Simulation summary

With ωB97X-D3(BJ), we obtain for gaseous TeH(hmds)⁻ (doublet, anion of: (bis(trimethylsilyl)amido)hydridotellurium) a Hirshfeld atomic charge of Te of -0.19 e, a Hirshfeld partial charge on the terminal hydrogen bound to the central tellurium of -0.02 e, a q_Hirsh(N(SiMe₃)₂) of -0.79 e, an unpaired spin population on tellurium from Hirshfeld analysis of 0.66, a Hirshfeld atomic spin population of the lone hydrogen atom on the central tellurium of 0.01 and a Hirshfeld spin population on the bis(trimethylsilyl)amido ligand of 0.34.